DFT results

Compound  Space group  Functional  Result
Ag2ZnIn  P4/mmm  r²SCAN  V/N 17.8 Å^3/atom
Sc6GeTe3S2  C2/m  r²SCAN  CIE L* 66; a* value 2; CIELAB b* 6; metric chroma C*ab 6
ZrCoGa5 intermetallic  P4/mmm  r²SCAN  real part of the relative permittivity at 633 nm 3.0; imaginary permittivity ε″ at 633 nm 19
Li4BiCoO6  C2  r2SCAN+U  V/N 9.4 Å^3/atom